[ωB97X-D3(BJ)] the transition state of the gas-phase protolysis SnCl2 + CH3SH → Sn(CH3S)Cl + HCl, singlet path: r(Sn–Cl) for the bond being broken = 2.84 Å, MBO(Sn–Cl) for the breaking bond = 0.35, r(H–S) for the bond being broken = 1.89 Å, MBO(H–S) for the breaking bond = 0.26, length of the forming Sn–S bond = 2.51 Å, forming-bond Sn-S Mayer BO = 0.83
[ωB97X-D3(BJ)] gas-phase reaction between SnCl2 and SiHCl yielding the insertion product Sn(SiHCl2)Cl: r(Sn–Cl) of the reacting bond in the first reactant = 2.35 Å, Mayer bond order (MBO) of the reactive Sn–Cl bond in the first reactant = 1.01, Hirshfeld charge of Sn in the first reactant = 0.49 e